Calculations on trigonal Ga₂PAs [P3m1] with GGA-PBEsol (remark: without LO-TO splitting) yield a highest phonon wavenumber at q = 0 (without LO–TO splitting) of 349 1/cm.
Calculations on Nb2W2S7Se [P3m1] with GFN1-xTB (tight binding) (remark: without LO-TO splitting) yield a highest phonon wavenumber at q = 0 (without LO–TO splitting) of 441 1/cm.